First-principles data

r2SCAN+rVV10 run on Ba2ZnO3(010) (C2/c) on top of Zn2SnO4(001) (Imma) [spinel (100)] finished: work of separation = 1.72 J/m², shortest distance across = 1.89 Å
r2SCAN meta-GGA run on MnSc3N4 [Pm-3m, no. 221] finished: density = 4.67 g/cm³, energy above competing phases = 34 meV/atom, cohesive energy = 6.06 eV/atom, states at Fermi level = 0.09 per eV per atom
r2SCAN meta-GGA run on α-PbO2-type SnO2 [Pbcn] finished: formation energy = -1.85 eV per atom; vs expt.: SnO2 (rutile, P42/mnm): formation enthalpy = -138.8 kcal/mol
r2SCAN+rVV10 run on FeNi3(110) (Pm-3m) on top of Cu(110) (Fm-3m), fit 3 finished: work of separation = 4.80 J/m², shortest distance across = 2.46 Å, contact potential = -0.219 eV